Simulation summary

orthorhombic antiperovskite Sr3SiO(100)/c-BN(110) was studied in r2SCAN+rVV10, where its work of separation equals 0.67 J/m², its shortest distance across equals 2.71 Å and its interface dipole equals -1.58 eV.
Within r2SCAN+rVV10, cubic titanium nitride (100)/rhombohedral RbSmO2(0001) (remark: this method failed a lab check: work of separation) is found to have a work of separation of 0.25 J/m².
Within r2SCAN+rVV10, Ir(111) on K-ended KMgF3(001) (cubic perovskite structure) (remark: this method failed a lab check: a work of adhesion's change between two substrates) is found to have a work of separation of 0.37 J/m², a work of adhesion (at most twice the metal's surface energy) of 0.37 J/m² and a contact angle of 151 degrees.
rhombohedral RbYS2(11-20)/cubic SiGe(110) was studied in r2SCAN+rVV10, where its work of separation equals 1.04 J/m², its shortest distance across equals 2.20 Å and its interface dipole equals -2.14 eV.
cubic cobalt monosilicide (100)/tetragonal magnesium fluoride (100) was studied in r2SCAN+rVV10 (remark: this method failed a lab check: work of separation), where its work of separation equals 0.45 J/m².
Within r2SCAN+rVV10, orthorhombic platinum silicide (011)/α2-Ti3Al(10-10) is found to have a work of separation of 3.53 J/m², a shortest distance across of 2.36 Å and a contact potential of 1.48 eV.
Within r2SCAN+rVV10, rhombohedral AgScO2(01-12)/rhombohedral KLaTe2(01-12) is found to have a work of separation of 0.72 J/m², a shortest distance across of 2.18 Å and an interface dipole of -1.20 eV.
P63/mmc MoTe2(0001) on Fm-3m PbS(100) was studied in r2SCAN+rVV10, where its work of separation equals 0.41 J/m², its shortest distance across equals 3.73 Å and its interface dipole equals 0.09 eV.
tetragonal Hf3Te2(001)/hexagonal lanthanum(0001) was studied in r2SCAN+rVV10, where its work of separation equals 1.37 J/m², its shortest distance across equals 3.16 Å and its contact potential equals 0.70 eV.
Sr(001) on ScN(001) (rock salt structure) was studied in r2SCAN+rVV10 (remark: this method failed its lab check), where its work of separation equals 0.70 J/m², its work of adhesion (at most twice the metal's surface energy) equals 0.70 J/m² and its contact angle equals 48 degrees.
tetragonal Zr3Te(110)/spinel magnesium orthogermanate (110) was studied in r2SCAN+rVV10 (remark: this method failed a lab check: work of separation), where its work of separation equals 3.32 J/m².
Within r2SCAN+rVV10, tetragonal tin dioxide (110)/orthorhombic Ca3GeO(121) is found to have a work of separation of 1.90 J/m², a shortest distance across of 2.29 Å and an interface dipole of 3.62 eV.
Within r2SCAN+rVV10, Im-3m Ra(111) on R-3m Bi2Te3(0001) (remark: this method failed a lab check: work of separation) is found to have a work of separation of 2.36 J/m².
Within r2SCAN+rVV10, body-centered tetragonal indium(101)/xenotime terbium phosphate (100) (remark: this method failed a lab check: work of separation) is found to have a work of separation of 0.48 J/m².
Within r2SCAN+rVV10, tetragonal copper gallium diselenide (110)/tetragonal zinc tin phosphide (110) is found to have a work of separation of 1.55 J/m², a shortest distance across of 2.21 Å and an interface dipole of 0.03 eV.
Within r2SCAN+rVV10, CsCl-type YbIn(100)/cubic lanthanum monosulfide (100) is found to have a work of separation of 1.18 J/m², a shortest distance across of 2.84 Å and a contact potential of 2.00 eV.